DFT-r2SCAN gives the TaNiSr$_2$O$_6$(1 1 0) surface (I4/m) a surface energy σ of 1.3 J m-2. DFT-r2SCAN gives the (110) surface of ZnScAlO4 (Cmcm) a surface energy σ of 1.1 J m-2. DFT-r2SCAN predicts that the (11-23) surface of MnCo3Si4 (R3) has a surface energy σ of 1.9 J m-2. DFT-PBEsol gives the (112) surface of TiVC (I-42d) a surface energy σ of 3.0 J m-2. r²SCAN+rVV10 gives the (0 0 1) facet of moganite (SiO$_2$) (C2/c) a surface energy σ of 1.8 J m-2. In the lab, SiO2 (phase not stated) shows a mean surface energy of 0.3 J/m². DFT-r2SCAN predicts that the (120) surface of Ag2HgGeSe2S2 (Pmn21) has a surface energy σ of 0.2 J m-2. DFT-r2SCAN gives the (010) surface of Ag8Ga7BSe8S8 (P1) a surface energy σ of 0.4 J m-2. DFT-r2SCAN predicts that the Cd$_3$Th(10$\bar{1}$0) surface (P6$_3$/mmc) has a surface energy σ of 0.8 J m-2. r²SCAN+rVV10 predicts that the (11-23) surface of CdInSbTe (R3m) has a surface energy σ of 0.6 J m-2. DFT-r2SCAN predicts that the (100) surface of YAg8Ga7O16 (P1) has a surface energy σ of 1.0 J m-2. r²SCAN+rVV10 gives the (20-1) surface of GdAg3Br6 (C2) a surface energy σ of 0.3 J m-2. DFT-PBEsol gives the AlBa$_2$Ge$_2$(1 0 $\bar{1}$) surface (C2/m) (remark: perhaps lowered by a distortion) a surface energy σ of 0.5 J m-2. DFT-r2SCAN gives the fluoroperovskite CaCsF$_3$(2 1 0) surface a surface energy σ of 0.6 J m-2. r²SCAN+rVV10 gives the InZr(1 1 0) surface (P4/mmm) a surface energy σ of 1.5 J m-2. r²SCAN+rVV10 gives the EuBr$_3$(0 4 1) surface (Cmcm) (remark: perhaps lowered by a distortion) a surface energy σ of 0.2 J m-2. DFT-r2SCAN gives the GaCuTeS(0 1 1) surface (I2$_1$2$_1$2$_1$) a surface energy σ of 0.4 J m-2.